DFT results

[optB86b-vdW] ordered In0.375Ga0.625Sb (I-4m2) (remark: doubtful: it includes the strain energy of another functional's geometry): enthalpy of mixing ΔH_mix from the F-43m end members InSb and GaSb = 15.57 meV atom⁻¹